| crystal | symmetry | theory | reflectance at a wavelength of 450 nm [%] | reflectance at a wavelength of 550 nm [%] | reflectance at a wavelength of 633 nm [%] | reflectance at a wavelength of 650 nm [%] |
|---|---|---|---|---|---|---|
| PdAuTe$_{4}$ | C2/m | r²SCAN+rVV10 | 73 | 79 | 80 | 80 |